LAK ΔSCF on r²SCAN geometries gives the mean line of the regular Al atoms 3 to 5.5 Å from the metal in the amorphous Al2O3 in a stack of TaN(001)–amorphous Al2O3–TaN(001) junction (remark: one small model of the interface; the stack has a lower, rebuilt form; the oxide's binding energies are probably too high) an Al 2p CEBE (zero at EF, scale calibrated to one measured line) of 76.30 eV. LAK ΔSCF on r²SCAN geometries predicts that an Al atom (bonded to 1 N at 1.84 Å and 7 Ti at 2.79 to 3.17 Å; bonded to the added N; in the electrode's outer plane) at N on O's site (1.6 Å into the amorphous HfO2 from the electrode's outer plane) in a stack of Ti3AlC(001)–amorphous HfO2–Ti3AlC(001) junction (remark: atoms' shifts narrowly missed their lab check; one small model of the interface; the stack's own moments are left out) has an Al 2p CEBE (zero at EF, scale calibrated to one measured line) of 72.42 eV. LAK ΔSCF on r²SCAN geometries predicts that an Al atom (bonded to 5 O at 1.81 to 1.95 Å; bonded to the added O; 3.0 Å into the amorphous Al2O3 from the electrode's outer plane) at interstitial O (1.3 Å outside the electrode's outer plane) in a stack of amorphous Al2O3 sandwiched between W(110) electrodes with 6.2 additional O atoms/nm² (remark: atoms' shifts narrowly missed their lab check; one small model of the interface; the stack has a lower, rebuilt form; the oxide's binding energies are probably too high) has an Al 2p CEBE (zero at EF, scale calibrated to one measured line) of 75.54 eV. LAK ΔSCF on r²SCAN geometries predicts that an added Al atom (bonded to 5 O at 1.82 to 2.10 Å and 1 N at 2.32 Å; 2.4 Å into the monoclinic ZrO2(010) from the electrode's outer plane) at Al on Zr's site (2.4 Å into the monoclinic ZrO2(010) from the electrode's outer plane) in a stack of m-phase ZrO2(010) film between TiN(001) contacts (remark: atoms' shifts narrowly missed their lab check; one small model of the interface; the stack has a lower, rebuilt form; includes a wider rearrangement of the stack; the stack's own moments are left out; the oxide's binding energies are probably too high) has an Al 2p CEBE (zero at EF, scale calibrated to one measured line) of 75.11 eV. LAK ΔSCF on r²SCAN geometries predicts that an added Al atom (bonded to 1 O at 1.83 Å and 4 N at 2.06 to 2.17 Å; in the electrode's outer plane) at Al on Ti's site (in the electrode's outer plane) in a stack of monoclinic HfO2(010) between TiN(001) electrodes with 7.5 more O per nm² (remark: atoms' shifts narrowly missed their lab check; one small model of the interface; the oxide's binding energies are probably too high) has an Al 2p CEBE (zero at EF, scale calibrated to one measured line) of 74.58 eV.